- CaRhN [P4/mmm], Cl on the N site, substituted fraction x = 1/8: r²SCAN+rVV10 ΔE$_{sub}$ 0.8 eV
- CaAu$_{8}$Al$_{4}$ [C2/m], neutral Al-site vacancy, 26 atoms per supercell, pure elements as reference: r2SCAN defect formation enthalpy ΔH$_{f}$ 1.2 eV
- BeCu2I4 [I-42m], (101) surface, 15.8 Å film: WC electron affinity χ 3.0 eV
- Ti2BN [Cmcm], (001) surface, 6.0 Å film: HISS (remark: doubtful: it includes the strain energy of another functional's geometry) surface energy σ 3.2 J m-2
- In4GaAsSb4 [R3m], (11-20) surface, 6.7 Å film: HSEsol (remark: doubtful: this k-mesh is coarse for a metal) electron affinity χ 4.3 eV
- Sc2InS [R3m], (11-20) surface, 8.8 Å film: r²SCAN+SOC work function φ 2.9 eV
- YZr$_{2}$Zn [P4mm], (110) face, film thickness 4.6 Å: r2SCAN work function φ 3.6 eV
- Zr$_{2}$GaSb$_{3}$ [P-4m2], neutral Ga-on-Zr antisite, 24 atoms per supercell, pure elements as reference: PBEsol defect formation enthalpy ΔH$_{f}$ 3.3 eV
- Zr$_{5}$Pb$_{3}$Sn [P6$_{3}$/mcm], In on the Sn site, substituted fraction x = 1/4: LAK (remark: doubtful: it includes the strain energy of another functional's geometry) ΔE$_{sub}$ 0.3 eV
- YZnAsO [R-3m]: HSE06 E$_{form}$ -2.0 eV atom⁻¹
- Co$_{3}$AuSb$_{12}$ [R-3], neutral Au-on-Sb antisite (next to 2 Co), 32 atoms per supercell, pure elements as reference: HSE06 (remark: doubtful: it includes the strain energy of another functional's geometry) defect formation enthalpy ΔH$_{f}$ 1.0 eV
- CrPS$_{3}$Te, Co on the Cr site in a sheet, substituted fraction x = 1/6: PBEsol valence band maximum below the vacuum level 5.5 eV